Task: estimate the r2SCAN+D3(BJ) result for Hf2TiTe6 in C2/m.
Answer: E<sub>f</sub> -0.91 eV atom⁻¹

Task: estimate the r2SCAN meta-GGA result for GeSi4C4Sn in I-4.
Answer: E<sub>f</sub> 0.12 eV atom⁻¹

Q: What does mBEEF give for BaMg<sub>3</sub>O<sub>4</sub> in Cmmm, No. 65?
A: The E<sub>f</sub> is -2.52 eV atom⁻¹.

Q: What does PET-OMat-S (machine-learned potential) give for Ir2Co in C2/m?
A: The E<sub>f</sub> is 0.02 eV atom⁻¹.